Simulation summary

Task: estimate the PBE result for LuAl₂GaO₆ (lutetium aluminum gallium oxide) (#8).
Answer: alloy formation enthalpy from the Cm parent compounds LuGa₃O₆ and LuAl₃O₆ -4.811 meV per atom